First-principles data

| formula | space group | functional | remark | formation enthalpy [eV per atom] | observed |
|---|---|---|---|---|---|
| orthorhombic Hf2O9Pb3Zr | Amm2 | WC | doubtful: it includes the strain energy of another functional's geometry | -2.55 | - |
| orthorhombic GeO6Si2 | C222 | DFT-LDA | - | -2.70 | - |
| HgGaTe2 | P-6m2 | vdW-DF | doubtful: it includes the strain energy of another functional's geometry | -0.08 | - |
| InAlS3 | P63/mmc | DFT (PBE) | - | -0.73 | - |
| tetragonal PZT 50/50 | P4/mmm | DFT-LDA | - | -2.71 | - |
| monoclinic zinc metastannate | Cm | r2SCAN meta-GGA | doubtful: it includes the strain energy of another functional's geometry | -1.54 | - |
| hexagonal Ga6Ir6Mg | P6/mmm | MACE-MPA-0 (machine-learned potential) | - | -0.27 | - |
| TaTi3Si4 | Pmmm | DFT (PBE) | - | -0.46 | - |
| tetragonal LaNaO6Sn2 | P4/mmm | DFT (PBE) | - | -2.07 | - |
| cubic ClFNa6O8Se2 | Fm-3m | MS2 | doubtful: it includes the strain energy of another functional's geometry | -1.68 | - |
| orthorhombic iron(III) niobate | F222 | r2SCAN meta-GGA | doubtful: it includes the strain energy of another functional's geometry | -2.35 | - |
| orthorhombic HfO4V | Pmn21 | SCAN | doubtful: it includes the strain energy of another functional's geometry | -3.26 | - |
| trigonal Ga2NP | P3m1 | PET-OMat-S (machine-learned potential) | doubtful: it includes the strain energy of another functional's geometry | 0.04 | - |
| orthorhombic GeLaPbPt2 | Pmm2 | MS2 | doubtful: it includes the strain energy of another functional's geometry | -0.76 | - |
| cubic magnesium antimonide | Pn-3m | PET-OMat-S (machine-learned potential) | - | -0.24 | Mg3Sb2 (P-3m1): formation enthalpy -0.6221 eV/atom |
| TaNbCN | P4/mmm | PET-OMat-S (machine-learned potential) | - | -0.77 | - |
| orthorhombic ordered InP0.25As0.75 | Amm2 | r2SCAN meta-GGA | - | -0.38 | - |
| orthorhombic Al5MoTi2 | Pmm2 | DFT (PBE) | doubtful: it includes the strain energy of another functional's geometry | -0.33 | - |
| cubic double perovskite AgBa2IO6 | - | DFT (PBEsol) | doubtful | -1.62 | - |
| rhombohedral As2B5NP2 | R3m | DFT (PBEsol) | - | -0.11 | - |
| trigonal Cu2PbSnTe5 | P3m1 | r2SCAN meta-GGA | doubtful: it includes the strain energy of another functional's geometry | -0.10 | - |
| GaHfAs2F | P-6m2 | DFT (PBE) | - | -0.89 | - |
| trigonal Ga2N3Sc | P3m1 | r2SCAN meta-GGA | - | -0.98 | - |
| rhombohedral Al4Pb | R-3m | PET-OMat-S (machine-learned potential) | - | 0.20 | - |